Calculated properties

With r2SCAN meta-GGA, we obtain for an O atom (bonded to 2 Ga and 1 Zn; 3.49 Å from the defect) at an O vacancy holding two H (charge +2; as one H on metal and a hydroxyl; the missing O was bonded to 2 Ga and 2 Zn; nearest metals Zn at 1.5 Å, Ga at 1.9 Å, Zn at 2.2 Å, Ga at 2.3 Å and Ga at 3.3 Å) in a-In–Ga–Zn–O with cation ratio In:Ga:Zn = 1:3:2 (remark: such values missed their lab check; a learned potential made the glass) a ¹⁷O quadrupole coupling constant (C_Q) of 5.60 MHz and a η (EFG) of 0.24.
With RPBE on rescaled r2SCAN geometries, we obtain for a free-standing 1.19 nm thick (111) film of Au (Fm-3m) (5 atomic layers, with 6.8 H atoms/nm² adsorbed in an ordered layer on the top face) (remark: this method missed its lab check on elements' work functions) an average work function of the top and bottom surfaces of 4.92 eV.
Calculations on a nearest-neighbor F_{C}–Al_{Si} pair in 4H-silicon carbide (4H polytype, charge +1, spin 1/2, on the hexagonal site of Si and the quasi-cubic site of C, about Cs symmetry, nucleus: Si with 4 C at 1.88 to 1.92 Å, 2.91 Å from the atom with the most spin, mean of 2 alike) with HSE06 hybrid DFT (remark: this charge is never the stable one; the isotropic part lacks core polarization) yield a ²⁹Si isotropic hyperfine coupling constant of -18.9 MHz and an axial spin-dipolar term b of the ²⁹Si A-tensor (A∥ = a_iso + 2b) of -0.86 MHz.
Calculations on an In atom (with a share of the trapped electrons; neighbours O at 2.21, 2.23, 2.27 and 2.42 Å; nearest metal Zn at 2.75 Å; 1.99 Å from the defect) at an O vacancy holding one H (charge -1; as H on metal; the missing O was bonded to 1 In and 3 Zn; nearest metals Zn at 1.3 Å, In at 2.0 Å, Zn at 2.1 Å, Zn at 2.3 Å and Zn at 3.1 Å) in amorphous oxide of In and Zn in the atomic ratio 1:3 with r2SCAN ΔSCF (remark: not checked against measurements; a learned potential made the glass; it may ionize in a larger cell; metals trap two of the electrons, and in HSE06 such forms are almost never as stable as charge +1; without the cell's charged background, about 0.2 eV higher per unit of positive charge) yield an In 3d XPS binding energy shift vs. the mean over In atoms in the defect-free film of -0.25 eV.
Calculations on CHOH* → COH* + H*, Al/Cu-terminated θ-CuAl2(101) with r2SCAN+rVV10//rev-vdW-DF2 (remark: not checked against measurements) yield a surface reaction energy ΔE, each adsorbate in its own cell of 0.47 eV.
With r2SCAN meta-GGA, we obtain for the perfect bcc lattice of molybdenum (pulled normal to (110) at 0 K with the lateral lattice held and no shear, in its smallest cell, which allows no slip, tension positive) a tensile stress at 18% strain of 41.8 GPa, a tensile stress at 21% strain of 44.1 GPa, a tensile stress at 24% strain of 45.5 GPa, a tensile stress at 27% strain of 46.1 GPa, a tensile stress at 28.5% strain of 46.2 GPa and a tensile stress at 29.25% strain of 46.1 GPa.
With r2SCAN on r2SCAN+rVV10 geometries, we obtain for an N atom (in a molecule with no bond to the surface; bonded to H, N and C; accepting an H bond from O) of intact adsorbed tBuNHNH2 on hydroxylated α-cristobalite SiO2(101) (single silanols, 4.9 OH/nm²) (coverage 0.61 per nm²) a N Bader charge (ground state) of -0.76 e, a q_Bader(N) with the core hole (hole charge included) of -0.85 e and an extra electrons in the adsorbate's Bader volumes with the core hole relative to the ground state (overestimate of charge transfer) of 0.11.
Calculations on the second transition state in the aqueous cleavage of the Si-N bond of SiH(OH)2-NHSiH3 (a cluster model of silicon nitride) by two HF (3 further explicit waters, etchant at 1 mol/L, its parts already together, associative path; at this point: Si-N breaks) with B3LYP-D4/C-PCM yield a d(Si–N) for the bond to the leaving group of 2.994 Å and an imag. freq. (abs. value) of 74 cm-1.
With HSE06 on r2SCAN+rVV10 geometries, we obtain for polar orthorhombic (Pca21) ZrO2 with Ce on 6.25% of the cation sites (clamped to the polar phase's (001) plane at +3% biaxial strain, in its own lowest orientation, one quasi-random Zr30Ce2O64 cell) (remark: not checked against measurements) a HOMO energy relative to the polar Pca2_1 film, anion-aligned of -0.01 eV and a conduction band minimum relative to that of the polar Pca21 film (aligned at the anions) of 0.06 eV.
With DFT (PBEsol), we obtain for Cu/Ag(111) (single adatom, B step, triangular microfacet) (remark: the same calculation in r2SCAN+rVV10 missed its lab check on metal adatoms) an E_ads(step foot) relative to the gas-phase atom (negative = exothermic) of -3.371 eV.
With LAK on r2SCAN geometries, we obtain for an In atom (bonded to 5 O; 3.23 Å from the defect) at an O vacancy with one H 2.9 Å away (charge -1; as H on metal; the missing O was bonded to 3 In and 1 Zn; the metals nearest to the vacant site are In at 1.9 Å, In at 2.1 Å, Zn at 2.2 Å, In at 2.2 Å and In at 3.6 Å) in a-In–Ga–Zn–O with cation ratio In:Ga:Zn = 4:1:1 (remark: such values missed their lab check, which had only other elements; a learned potential made the glass; it may ionize in a larger cell; metals trap two of the electrons, and in HSE06 such forms are almost never as stable as charge +1; the sign means little, as η is near 1) a C_Q (e²qQ/h) of ¹¹⁵In of 271 MHz.
With r2SCAN meta-GGA, we obtain for an O atom (bonded to 4 In; 3.51 Å from the defect) at interstitial H (charge +1; as a hydroxyl; nearest metals In at 2.5 Å, In at 2.7 Å, In at 2.9 Å, In at 3.0 Å and In at 3.1 Å) in amorphous oxide of In and Ga in the atomic ratio 3:1 (remark: not checked against measurements; a learned potential made the glass; without the cell's charged background, about 0.2 eV higher per unit of positive charge; with the core hole its sign may differ) a ΔEB(O 1s, initial state) with respect to the pristine-film O average of 0.27 eV and an initial-state O 1s core-level binding energy shift relative to the same atom in the defect-free structure of 0.44 eV.
With G0W0@ωB97X-D3(BJ)//ωB97X-D3(BJ), we obtain for gaseous TiCp(OMe) (name: (cyclopentadienyl)(methoxo)titanium) (remark: not checked against measurements) an EB of occupied level 1 (numbered from the HOMO, degenerate levels grouped) of 6.1 eV, an EB of occupied level 2 (numbered from the HOMO, degenerate levels grouped) of 7.0 eV, an EB of occupied level 3 (numbered from the HOMO, degenerate levels grouped) of 9.0 eV, an EB of occupied level 4 (numbered from the HOMO, degenerate levels grouped) of 10.2 eV, an EB of occupied level 5 (numbered from the HOMO, degenerate levels grouped) of 13.2 eV and an EB of occupied level 6 (numbered from the HOMO, degenerate levels grouped) of 13.2 eV.
With HSE06 ΔSCF on r2SCAN+rVV10 geometries, we obtain for an N atom (in C9H16HfN2; bonded to 2 C and Hf, and to Hf of the surface; N-C 1.48 Å, N-Hf 2.23 Å, N-surface Hf 2.44 Å) of the adsorbed product of the step O-Hf(C5H5)(NMe2)2* + O → O-Hf(C5H5)(NMe2)(NMeCH2)* + OH (earlier: HfCp(NMe2)3 binds at O-H and loses NMe2 as HNMe2) on hydroxyl-covered monoclinic HfO2(-111) with OH densities of 2.3 nm⁻² (terminal) and 2.3 nm⁻² (bridging) (coverage 0.76 per nm²) (remark: not checked against measurements; the product may have lower forms) a N 1s core-level shift (CLS) vs. N bonded to 2 C and Hf in gas-phase CpHf(NMe2)3, averaged over 3 such atoms of 0.35 eV.
Calculations on the reaction AlCH3(g) + H* → AlH(CH3)* (insertion in a surface bond) at a surface Ga atom on H/GaN(0001) (H on three top atoms in four, 1.05 nm² cell) with RPBE//r2SCAN+rVV10 (remark: not checked against measurements) yield an energy of adsorption before reaction, with negative values for bound states of -2.19 eV and a ΔE_rxn from the separated reactants to the product of -1.43 eV.
With HSE06 hybrid DFT, we obtain for a nearest-neighbor C_{B}–C_{B} pair in zinc-blende boron nitride (charge +1, spin 1/2, about Cs symmetry, nucleus: N with 1 C at 1.42 Å and 2 B at 1.53 Å, 2.09 Å from the atom with the most spin) a ¹⁴N Fermi contact hyperfine constant of 70.1 MHz, an axial part b of the ¹⁴N hyperfine interaction (A∥ = a_iso + 2b) of 9.06 MHz, an atomic spin population (Voronoi partitioning) of 0.158 electrons, a Ns↑ − Ns↓ in the atom's PAW sphere of 0.023 electrons and a Np↑ − Np↓ in the atom's PAW sphere of 0.110 electrons.
Calculations on antisite mixing between the sublattices of RuAl (ruthenium aluminide) (Pm-3m, #221) (long-range order parameter 0.91, where 1 is ordered and 0 random, begun with parallel moments) with DFT (PBEsol) yield a typical nearest-neighbor distance d(Al–Al) of 2.88 Å, a typical distance d(Al–Ru) to the closest Ru atom of 2.56 Å and a typical nearest-neighbor distance d(Ru–Ru) of 2.94 Å.
With RPBE-D3//r2SCAN+rVV10, we obtain for SiH2I2 adsorbed at the bare (10-10) facet of AlN (coverage 1.08 per nm², reacted: split into SiH2I (on Al and N) and I (on Al), 1 I-Si bond opened) (remark: not checked against measurements; other products may be lower) a ΔE_ads, reactive, from the gas phase (exothermic < 0) of -3.72 eV.
With r2SCAN+rVV10, we obtain for Sb on the Si site at the Pnma NiSi(010)/bilayer graphene coincidence interface (most stable site, one solute atom per 1.13 nm², matched at 4:21 surface cells, rotated by 12.6°, graphene strained by 2.4% and 1%) (remark: an idealized interface, with no sites tried inside the graphene) a distance from the Sb solute to the nearest Ni atom of 2.53 Å, a distance from the Sb solute to the nearest Si atom of 3.00 Å, a distance from the Sb solute to the nearest C atom of 3.25 Å, a q_Bader of the Sb solute of 0.22 e and a Voronoi polyhedral volume of the Sb solute atom of 21.4 Å³.
Calculations on the aqueous cleavage of the Ge-O bond of Ge(OH)3-OSiH3 (a cluster model of SiGe's oxide) by HF (no further explicit waters, etchant at 1 mol/L, associative path) with ωB97M-V/C-PCM//B3LYP-D4 (remark: this method missed its lab check) yield a ΔG‡ at 25 °C (maximum rise in G from the reactants or any prior minimum) of 79.4 kJ/mol and a log10 of the Eyring rate constant per bond (s⁻¹) at 25 °C and 1 M etchant of -1.1.
Calculations on the reaction Si2H6 → SiH3* + SiH3* (dissociative adsorption) on bare Al(111) (1.10 nm² cell) with RPBE//r2SCAN+rVV10 (remark: r2SCAN+rVV10 missed its lab check on barriers; a lower path may exist; other bonds change too) yield a barrier for the reverse reaction of 1.00 eV.
Calculations on an O atom (bonded to 1 In and 2 Ga; 2.71 Å from the defect) at an O vacancy holding one H (charge -1; as H on metal; the missing O was bonded to 1 In and 2 Ga; nearest metals In at 1.5 Å, Ga at 2.1 Å, Ga at 2.1 Å, In at 3.2 Å and Ga at 3.4 Å) in amorphous oxide of In and Ga in the atomic ratio 2:1 with HSE06 on r2SCAN geometries (remark: such values missed their lab check; a learned potential made the glass; the structure isn't a minimum in HSE06; it may ionize in a larger cell; metals trap two of the electrons, and in HSE06 such forms are almost never as stable as charge +1) yield a ¹⁷O quadrupole coupling constant (C_Q) of -4.57 MHz.
Calculations on interstitial Hf in amorphous Ru50Ti50 (relaxed from the largest voids, mean over sites) with r2SCAN meta-GGA (remark: not checked against measurements; a learned potential made the glass) yield a solution energy referenced to bulk Hf of -0.35 eV and a solution energy at the saddle point of the lowest-barrier hop, relative to bulk Hf of 0.95 eV.
Calculations on a recoil event initiated on the tungsten sublattice of WSe2 (tungsten diselenide) (2H polytype, bonded to 6 Se, 150-atom cell at 0 K, at r2SCAN+rVV10's lattice, kicked about 3° off [-1010], 38° from pointing at a bonded neighbour, on a line that passes 1.6 Å from the W atom 2.9 Å ahead, one trajectory after a recoil of 42.8 eV) with r2SCAN molecular dynamics yield a kinetic energy of the primary knock-on atom at 1060.85 fs of 0.68 eV and a kinetic energy of the primary knock-on atom at 1585.16 fs of 0.10 eV.
Calculations on an O atom (neighbours Ga at 1.91 Å (which has 4 O), Zn at 1.94 Å (4 O), Zn at 1.99 Å (3 O), Zn at 2.13 Å (4 O); 2.28 Å from the defect) at an O vacancy (charge +2; the missing O was bonded to 1 Ga and 3 Zn; nearest metals Zn at 2.2 Å, Zn at 2.3 Å, Zn at 2.3 Å, Ga at 2.7 Å and Zn at 3.2 Å) in a-In–Ga–Zn–O with cation ratio In:Ga:Zn = 1:1:2 with r2SCAN meta-GGA (remark: not checked against measurements; a learned potential made the glass; without the cell's charged background, about 0.2 eV higher per unit of positive charge; with the core hole its sign may differ) yield a ΔEB(O 1s, initial state) with respect to the pristine-film O average of 0.71 eV and an initial-state O 1s core-level binding energy shift relative to the same atom in the defect-free structure of 0.89 eV.
With HSE06 hybrid DFT, we obtain for an Au_{Hf} center in HfZrO4 (HZO) (Pc, #7) (polar orthorhombic phase, Hf and Zr in alternate (001) planes, charge -2, spin 1/2, about C1 symmetry, nucleus: O with 1 Hf at 2.01 Å, 1 Zr at 2.10 Å and 1 Au at 2.16 Å, 2.16 Å from the atom with the most spin) a Np↑ − Np↓ in the atom's PAW sphere of 0.095 electrons.
With HSE06 on r2SCAN geometries, we obtain for a Ga atom (bonded to 4 O; to 5 O without the defect; 3.23 Å from the defect) at interstitial H (charge -1; as H on metal; nearest metals Ga at 1.7 Å, Zn at 1.9 Å, Ga at 2.5 Å, Ga at 2.6 Å and Ga at 3.2 Å) in amorphous In-Ga-Zn oxide (In:Ga:Zn = 1:4:1) (remark: such values missed their lab check; a learned potential made the glass; usually not the lowest form at this charge) a nuclear quadrupole coupling constant C_Q of ⁷¹Ga of 16.0 MHz.
Calculations on a near-interface V_O–N complex for a-Al2O3 on ZnO(11-20) (0.5 Å into the ZnO from interface 1) with r2SCAN meta-GGA (remark: one site in one model; shallow levels aren't counted; a charge that is stable in HSE06 wasn't tried in r2SCAN) yield a lowest-energy charge state with the Fermi level at the ZnO valence band edge of 0.00 e and a thermodynamically stable charge state at EF = E_CBM in ZnO of -1 e.
With LAK on r2SCAN geometries, we obtain for a Zn atom (neighbours O at 1.88, 1.88 and 1.91 Å; nearest metal Ga at 2.75 Å; 1.91 Å from the defect) at an O vacancy (charge +1; the missing O was bonded to 2 Ga and 1 Zn; nearest metals Ga at 1.8 Å, Zn at 1.9 Å, Ga at 2.2 Å, Ga at 2.7 Å and Zn at 3.3 Å) in amorphous oxide of Ga and Zn in the atomic ratio 2:1 (remark: not checked against measurements; a learned potential made the glass; the isotropic part lacks core polarization; this form is never the stable one in HSE06) a zinc-67 isotropic hyperfine constant of 34.9 MHz, a smallest-magnitude ⁶⁷Zn A-tensor principal component of 24.9 MHz, a ⁶⁷Zn hyperfine principal value (intermediate in magnitude) of 27.0 MHz and a largest-magnitude ⁶⁷Zn A-tensor principal component of 52.8 MHz.
Calculations on the reaction AlMe3 → AlMe2* + Me* (dissociative adsorption) on unpassivated InP(110) surface (1.47 nm² cell) with r2SCAN+rVV10 yield a transition-state interatomic distance of the Al–P bond made in the reaction of 2.34 Å, a transition-state interatomic distance of the C–In bond made in the reaction of 2.22 Å, a R(Al-C) in the transition-state geometry, bond broken of 2.79 Å and a minimum possible magnitude of the imaginary frequency at the saddle point of 59 cm-1.
With optB88-vdW//rev-vdW-DF2, we obtain for NiCl2 on Al/Ni-terminated NiAl(110) with 7.5 preadsorbed CH3 per nm² (0.94 nm² cell) (remark: the same calculation in rev-vdW-DF2 missed its lab check on clean surfaces; the layer rearranges into a higher form than its reference, and a lower one may exist; the layer has a lower arrangement that the search missed) a ΔE_ads (negative for stable adsorption) of -2.44 eV and a change in adsorbate binding energy from the clean surface (positive = weakened, negative = strengthened) of 0.65 eV.
Calculations on a nearest-neighbor V_{O}–Ga_{Al} pair in theta-aluminium oxide (in its lowest form at each charge) with DD-r2SCAN (remark: the supercell may bias an open shell's anisotropy; not checked against measurements) yield a change in formation energy per unit tensile biaxial strain in the (001) plane for charge state -1 with the Fermi level at the valence band maximum of 6 meV/% and a dE_f/dε (uniaxial stress ∥ [100], tensile ε > 0, q = -1, EF = E_VBM) of -25 meV/%.